Computed values

VRuNiPt (Pmmm, No. 47) was studied in r²SCAN, where its lattice constant a equals 3.560 Å, its lattice constant b equals 3.726 Å, its lattice constant c equals 3.923 Å, its density equals 12.95 g/cm³, its mean distance to the nearest neighbour equals 2.577 Å and its mean distance from Ni to its 12 nearest neighbours equals 2.644 Å.

As measured, Nb3In (Pm-3n) has a = 5.303 Å (A15, high-pressure phase). Within r²SCAN, Nb3In (Pm-3n) is found to have a lattice constant a of 5.307 Å, a density of 8.742 g/cm³, a mean distance to the nearest neighbour of 2.732 Å and a mean distance from In to its 12 nearest neighbours of 2.967 Å.

CaAuBi (P63mc, No. 186) was studied in r²SCAN, where its lattice constant a equals 4.809 Å, its lattice constant c equals 7.869 Å, its density equals 9.400 g/cm³, its mean distance to the nearest neighbour equals 2.961 Å and its mean distance from Ca to its 14 nearest neighbours equals 3.496 Å.

CaZnP (C2/m, No. 12) was studied in HSE06, where its lattice constant a equals 9.831 Å, its lattice constant b equals 4.076 Å, its lattice constant c equals 6.536 Å, its density equals 3.523 g/cm³, its mean distance to the nearest neighbour equals 2.619 Å and its β of the conventional cell equals 100.9 °.

Within r²SCAN, Ta2WMn (P4/mmm) is found to have a lattice constant a of 3.145 Å, a lattice constant c of 6.319 Å, a density of 15.96 g/cm³, a mean distance to the nearest neighbour of 2.708 Å and a mean distance from W to its 8 nearest neighbours of 2.769 Å.

Ta2Co3Ru (R-3m, No. 166) was studied in PBEsol, where its lattice constant a equals 4.739 Å, its lattice constant c equals 11.97 Å, its density equals 13.68 g/cm³, its mean distance to the nearest neighbour equals 2.515 Å and its mean distance from Ta to its 16 nearest neighbours equals 2.839 Å.

Experiment gives AlB2 (P6/mmm) a = 3.005 Å (hexagonal) and a density of 3.15 g/cm³ (X-ray). AlB2 (P6/mmm, No. 191) was studied in r²SCAN, where its lattice constant a equals 2.995 Å, its lattice constant c equals 3.263 Å, its density equals 3.183 g/cm³, its mean distance to the nearest neighbour equals 1.945 Å and its mean distance from Al to its 12 nearest neighbours equals 2.377 Å.

Hf2Zr2S7Te (Cm, No. 8) was studied in r2SCAN+D3(BJ), where its lattice constant a equals 25.08 Å, its lattice constant b equals 3.683 Å, its lattice constant c equals 6.372 Å, its density equals 5.194 g/cm³, its mean distance to the nearest neighbour equals 2.564 Å and its β of the conventional cell equals 104.5 °.

Ti3Ge (Pm-3n, No. 223) was studied in r²SCAN, where its lattice constant a equals 5.037 Å, its density equals 5.618 g/cm³, its mean distance to the nearest neighbour equals 2.593 Å and its mean distance from Ti to its 14 nearest neighbours equals 2.927 Å.

Pd2AgGa (P4/mmm, No. 123) was studied in r²SCAN, where its lattice constant a equals 2.933 Å, its lattice constant c equals 7.068 Å, its density equals 10.66 g/cm³, its mean distance to the nearest neighbour equals 2.658 Å and its mean distance from Ga to its 12 nearest neighbours equals 2.702 Å.

When MoP (hexagonal, P-6m2) is measured, the density is 7.34 g/cm³ (298 K). Within r²SCAN, MoP (Pnma, No. 62) is found to have a lattice constant a of 5.719 Å, a lattice constant b of 3.252 Å, a lattice constant c of 6.246 Å, a density of 7.257 g/cm³, a mean distance to the nearest neighbour of 2.455 Å and a mean distance from P to its 8 nearest neighbours of 2.577 Å.

Within PBEsol, CsZnAs (P63/mmc, No. 194) is found to have a lattice constant a of 4.230 Å, a lattice constant c of 11.57 Å, a density of 5.060 g/cm³, a mean distance to the nearest neighbour of 2.890 Å and a mean distance from As to its 3 nearest neighbours of 2.442 Å.